Calculated properties

[r2SCAN] Cu3GaGe (Pmmn): plasma frequency ωp = 6.71 eV, √⟨v_F²⟩ = 9.50 ×10⁵ m/s, ρλ = 10.8 ×10⁻¹⁶ Ω m², ħω_p,min = 5.90 eV, maximum plasma frequency = 7.19 eV, ρ0λ along the best axis = 9.70 ×10⁻¹⁶ Ω m²
[r2SCAN] Y2NiPtC (P4/mmm): plasma frequency ωp = 4.17 eV, √⟨v_F²⟩ = 5.04 ×10⁵ m/s, ρλ = 15.2 ×10⁻¹⁶ Ω m², ħω_p,min = 3.59 eV, maximum plasma frequency = 5.13 eV, ρ0λ along the best axis = 9.54 ×10⁻¹⁶ Ω m²
[r2SCAN] ZrTi2Ga2 (P4/mbm): plasma frequency ωp = 2.26 eV, √⟨v_F²⟩ = 2.07 ×10⁵ m/s, ρλ = 20.8 ×10⁻¹⁶ Ω m², ħω_p,min = 1.60 eV, maximum plasma frequency = 3.20 eV, ρ0λ along the best axis = 11.1 ×10⁻¹⁶ Ω m²
[r2SCAN] Ba2AuIn7 (P-4m2): plasma frequency ωp = 4.19 eV, √⟨v_F²⟩ = 7.21 ×10⁵ m/s, ρλ = 21.2 ×10⁻¹⁶ Ω m², ħω_p,min = 2.91 eV, maximum plasma frequency = 4.70 eV, ρ0λ along the best axis = 16.9 ×10⁻¹⁶ Ω m²
[r2SCAN] MgCo8 (I4/mmm): plasma frequency ωp = 5.43 eV, √⟨v_F²⟩ = 4.62 ×10⁵ m/s, ρλ = 10.3 ×10⁻¹⁶ Ω m², ħω_p,min = 5.34 eV, maximum plasma frequency = 5.60 eV, ρ0λ along the best axis = 6.80 ×10⁻¹⁶ Ω m²
[r2SCAN] CaMgAgGa (F-43m): plasma frequency ωp = 5.86 eV, √⟨v_F²⟩ = 7.57 ×10⁵ m/s, ρλ = 11.8 ×10⁻¹⁶ Ω m²
[r2SCAN] Rh2PdCu9 (P4/mmm): plasma frequency ωp = 4.96 eV, √⟨v_F²⟩ = 3.94 ×10⁵ m/s, ρλ = 8.93 ×10⁻¹⁶ Ω m², ħω_p,min = 4.94 eV, maximum plasma frequency = 4.97 eV, ρ0λ along the best axis = 8.93 ×10⁻¹⁶ Ω m²
[r2SCAN] NiPd8Ga2 (C2/m): plasma frequency ωp = 4.15 eV, √⟨v_F²⟩ = 4.22 ×10⁵ m/s, ρλ = 14.6 ×10⁻¹⁶ Ω m², ħω_p,min = 3.72 eV, maximum plasma frequency = 4.68 eV, ρ0λ along the best axis = 12.8 ×10⁻¹⁶ Ω m²
[r2SCAN] MnFeGa (I4mm): plasma frequency ωp = 5.92 eV, √⟨v_F²⟩ = 4.20 ×10⁵ m/s, ρλ = 10.2 ×10⁻¹⁶ Ω m², ħω_p,min = 5.90 eV, maximum plasma frequency = 5.93 eV, ρ0λ along the best axis = 9.46 ×10⁻¹⁶ Ω m²
[r2SCAN] Pr2Ni2Cd (P4/mbm): plasma frequency ωp = 3.40 eV, √⟨v_F²⟩ = 3.97 ×10⁵ m/s, ρλ = 18.1 ×10⁻¹⁶ Ω m², ħω_p,min = 3.22 eV, maximum plasma frequency = 3.73 eV, ρ0λ along the best axis = 14.1 ×10⁻¹⁶ Ω m²
[r2SCAN] La2Co3Ru (Cm): plasma frequency ωp = 1.78 eV, √⟨v_F²⟩ = 1.69 ×10⁵ m/s, ρλ = 29.4 ×10⁻¹⁶ Ω m², ħω_p,min = 1.53 eV, maximum plasma frequency = 1.95 eV, ρ0λ along the best axis = 26.5 ×10⁻¹⁶ Ω m²
[r2SCAN] Hg (quicksilver) (R-3m): plasma frequency ωp = 7.44 eV, √⟨v_F²⟩ = 14.0 ×10⁵ m/s, ρλ = 12.7 ×10⁻¹⁶ Ω m², ħω_p,min = 7.00 eV, maximum plasma frequency = 8.24 eV, ρ0λ along the best axis = 10.7 ×10⁻¹⁶ Ω m²